compound  symmetry  case  method  defect formation energy [eV]
MgZn2Te3  P3m1  neutral O interstitial, 24-atom cell, from the pure elements  DFT (PBEsol)  -1.57